Q: What does DD-PBE0 on HSE06 geometries give for the Hf_{Ge}–Hf_{Ge} pair in hexagonal GeO2 (charge +1, spin 1/2, about C1 symmetry, nucleus: Ge with 4 O at 1.73 to 1.74 Å, 3.36 Å from the atom with the most spin) (remark: a lower, rearranged state exists; the isotropic part lacks core polarization)?
A: The ⁷³Ge isotropic HF parameter a is 0.58 MHz and the uniaxial part (A∥ − A_iso)/2 of the Ge-73 hyperfine tensor is -0.07 MHz.

Q: What does r2SCAN on HSE06 geometries give for the O_{C}–Ge_{Si} pair in 4H-SiC (P6_3mc) (4H polytype, charge +1, spin 1/2, on the hexagonal site of C and the quasi-cubic site of Si, about Cs symmetry, nucleus: Ge with 3 C at 1.93 Å, part of the defect and with the most spin) (remark: the isotropic part lacks core polarization)?
A: The ⁷³Ge isotropic HF parameter a is -208 MHz and the uniaxial part (A∥ − A_iso)/2 of the Ge-73 hyperfine tensor is -27.0 MHz.

Q: What does PBEsol on HSE06 geometries give for Al on Ge's site next to S on Ge's site in diamond-cubic Ge (Fd-3m) (at the measured lattice, charge 0, spin 1/2, about C3v symmetry, nucleus: Ge with 4 Ge at 2.45 to 2.46 Å, 9.78 Å from the atom with the most spin, mean of 3 alike) (remark: the cell is far too small for this state; sensitive to the k-mesh; rough, as it's sensitive to the k-mesh; the isotropic part lacks core polarization)?
A: The ⁷³Ge isotropic HF parameter a is -8.15 MHz and the uniaxial part (A∥ − A_iso)/2 of the Ge-73 hyperfine tensor is -0.11 MHz.

Task: estimate the PBEsol on HSE06 geometries result for the Si_{Al}–Ge_{Al} pair in alpha-Al2O3 (R-3c) (charge +1, spin 1/2, about C1 symmetry, nucleus: Ge with 5 O at 1.87 to 2.14 Å, part of the defect and with the most spin) (remark: this charge is never the stable one; the isotropic part lacks core polarization).
Answer: ⁷³Ge isotropic HF parameter a -1421 MHz and uniaxial part (A∥ − A_iso)/2 of the Ge-73 hyperfine tensor -2.16 MHz

Task: estimate the PBEsol on HSE06 geometries result for the C_{i}–Ge_{C} pair in cubic diamond (C) (charge +1, spin 1/2, about C1 symmetry, nucleus: Ge with 4 C at 1.78 to 1.82 Å, part of the defect, 2.38 Å from the atom with the most spin) (remark: the isotropic part lacks core polarization).
Answer: ⁷³Ge isotropic HF parameter a -0.23 MHz and uniaxial part (A∥ − A_iso)/2 of the Ge-73 hyperfine tensor -0.15 MHz

Task: estimate the DD-PBE0 on HSE06 geometries result for Ge on La's site next to Si on La's site in hexagonal La2O3 (P-3m1) (charge +1, spin 1/2, about C1 symmetry, nucleus: Ge with 3 O at 1.80 to 1.87 Å, part of the defect and with the most spin) (remark: this charge is never the stable one; the isotropic part lacks core polarization).
Answer: ⁷³Ge isotropic HF parameter a -609 MHz and uniaxial part (A∥ − A_iso)/2 of the Ge-73 hyperfine tensor -19.3 MHz

Q: What does r2SCAN on HSE06 geometries give for Mn_{i} in zinc-blende SiGe (an ordered alloy, charge 0, spin 3/2, about C3v symmetry, nucleus: Ge with 4 Si at 2.40 to 2.48 Å and 1 Mn at 2.77 Å, 2.77 Å from the atom with the most spin, mean of 3 alike) (remark: the ground state is unsure; the isotropic part lacks core polarization)?
A: The ⁷³Ge isotropic HF parameter a is -2.82 MHz and the uniaxial part (A∥ − A_iso)/2 of the Ge-73 hyperfine tensor is -0.73 MHz.

Task: estimate the PBEsol on HSE06 geometries result for Ca on Al's site next to Ge on Al's site in wurtzite AlN (P63mc) (charge -1, spin 1/2, about C1 symmetry, nucleus: Ge with 4 N at 1.88 to 2.01 Å, part of the defect and with the most spin) (remark: this charge is never the stable one; the isotropic part lacks core polarization).
Answer: ⁷³Ge isotropic HF parameter a -450 MHz and uniaxial part (A∥ − A_iso)/2 of the Ge-73 hyperfine tensor -7.06 MHz

Task: estimate the DD-PBE0 on HSE06 geometries result for Ge on Y's site next to Ge on Y's site in cubic Y2O3 (Ia-3) (charge -1, spin 1/2, on the Y site with 6 O at a mean 2.28 Å and the Y site with 6 O at a mean 2.28 Å, about C1 symmetry, nucleus: Ge with 3 O at 1.78 to 1.87 Å, part of the defect and with the most spin) (remark: this charge is never the stable one; the isotropic part lacks core polarization).
Answer: ⁷³Ge isotropic HF parameter a -795 MHz and uniaxial part (A∥ − A_iso)/2 of the Ge-73 hyperfine tensor -19.1 MHz

Task: estimate the DD-PBE0 on HSE06 geometries result for the Mg_{Ga}–Ge_{Ga} pair in β-Ga2O3 (charge +1, spin 1/2, on the Ga site with 4 O at a mean 1.84 Å and the Ga site with 6 O at a mean 2.00 Å, about C1 symmetry, nucleus: Ge with 4 O at 1.73 to 1.77 Å, part of the defect, 3.71 Å from the atom with the most spin) (remark: the isotropic part lacks core polarization).
Answer: ⁷³Ge isotropic HF parameter a 0.24 MHz and uniaxial part (A∥ − A_iso)/2 of the Ge-73 hyperfine tensor -0.05 MHz

Q: What does r2SCAN on HSE06 geometries give for the S_{O}–Ge_{Si} pair in low quartz (SiO2) (charge +1, spin 1/2, about C1 symmetry, nucleus: Ge with 3 O at 1.70 to 1.72 Å and 1 S at 2.25 Å, part of the defect, 2.25 Å from the atom with the most spin) (remark: the isotropic part lacks core polarization)?
A: The ⁷³Ge isotropic HF parameter a is 9.93 MHz and the uniaxial part (A∥ − A_iso)/2 of the Ge-73 hyperfine tensor is 0.56 MHz.